Computed values

r2SCAN meta-GGA gives the Σ9 (111)/(-1-15)[1-10] asymmetric tilt grain boundary in fcc Au (remark: not checked against measurements; may depend on the cell's size) a W_sep (to plain, relaxed crystal faces) of 1.67 J/m2.
r2SCAN meta-GGA gives the Σ93 (825)[11-2] symmetric tilt grain boundary in fcc Rh (remark: not checked against measurements) a W_sep (to plain, relaxed crystal faces) of 3.88 J/m2 and a W_sep (perfect crystal, cleaved on the boundary planes) of 5.45 J/m2.
r2SCAN meta-GGA gives the Σ97 (940)[001] symmetric tilt grain boundary in fcc Al (remark: not checked against measurements) a W_sep (to plain, relaxed crystal faces) of 1.61 J/m2 and a W_sep (perfect crystal, cleaved on the boundary planes) of 2.31 J/m2.
r2SCAN meta-GGA gives the Σ49 (853)[-111] symmetric tilt grain boundary in diamond-cubic Si (remark: not checked against measurements; a lower structure may exist; may depend on the cell's size) a W_sep (to plain, relaxed crystal faces) of 2.42 J/m2.
r2SCAN meta-GGA predicts that the Σ5 (790)/(11 -3 0)[001] asymmetric tilt grain boundary in bcc Ta (remark: not checked against measurements) has a W_sep (to plain, relaxed crystal faces) of 3.84 J/m2 and a W_sep (perfect crystal, cleaved on the boundary planes) of 5.42 J/m2.
r2SCAN meta-GGA predicts that the Σ35 (513)[11-2] symmetric tilt grain boundary in bcc W (remark: not checked against measurements) has a W_sep (to plain, relaxed crystal faces) of 4.94 J/m2 and a W_sep (perfect crystal, cleaved on the boundary planes) of 7.86 J/m2.
r2SCAN meta-GGA gives the (-301) twin boundary in β-Ga2O3 (remark: not checked against measurements) a W_sep (to plain, relaxed crystal faces) of 1.40 J/m2 and a W_sep (perfect crystal, cleaved on the boundary planes) of 2.47 J/m2.
r2SCAN meta-GGA gives the (111) symmetric tilt boundary about the [1-10] axis in rutile-phase SnO2 (remark: not checked against measurements) a W_sep (to plain, relaxed crystal faces) of 3.23 J/m2 and a W_sep (perfect crystal, cleaved on the boundary planes) of 4.26 J/m2.
r2SCAN meta-GGA gives the Σ35 (513)[11-2] symmetric tilt grain boundary in rock-salt ZrN (remark: not checked against measurements) a W_sep (to plain, relaxed crystal faces) of 2.70 J/m2 and a W_sep (perfect crystal, cleaved on the boundary planes) of 4.94 J/m2.
r2SCAN meta-GGA predicts that the Σ67 (337)[1-10] symmetric tilt grain boundary in rock-salt TaC (remark: not checked against measurements) has a W_sep (to plain, relaxed crystal faces) of 4.03 J/m2 and a W_sep (perfect crystal, cleaved on the boundary planes) of 6.42 J/m2.
r2SCAN meta-GGA predicts that the Σ19 (32-50) twin boundary in WC-type MoP (remark: not checked against measurements) has a W_sep (to plain, relaxed crystal faces) of 3.82 J/m2 and a W_sep (perfect crystal, cleaved on the boundary planes) of 5.07 J/m2.
r2SCAN meta-GGA predicts that the Σ75 (7-51)[11-2] symmetric tilt grain boundary in fcc Ag (remark: not checked against measurements; a lower structure may exist) has a W_sep (to plain, relaxed crystal faces) of 1.80 J/m2.